Simulation summary

AuSnBi in F-43m / DFT (r2SCAN) / volume 27.2 Å³/atom
Au3 Ni2 Pd1 Sn6 in P-3m1 / DFT (r2SCAN) / volume 20.1 Å³/atom